First-principles data

According to LDA, Co1 La2 Mn1 Si6 (Amm2) (-0.75% biaxial strain in the (001) plane) has a density of states within about 0.2 eV of the Fermi level of 0.434 states/eV per atom.